r2SCAN shifted to the HSE06 gap run on Al2CdSiO6 (C2/c, monoclinic) finished: photon energy at which the direct absorption coefficient reaches 1 μm⁻¹ = 4.54 eV, theoretical offset of the absorption onset above the band gap = 0.09 eV, photon energy at which the direct absorption coefficient reaches 10 μm⁻¹ = 6.36 eV, α_dir(589 nm) = 0.00 per μm, ideal solar cell efficiency η (thickness L = 0.5 μm, direct absorption) = 0.0 %
DFT-r2SCAN run on AgSO3F (P21) finished: average net Bader charge per Ag atom = 0.81 e, average net Bader charge per S atom = 4.04 e, average net Bader charge per O atom = -1.37 e, average net Bader charge per F atom = -0.73 e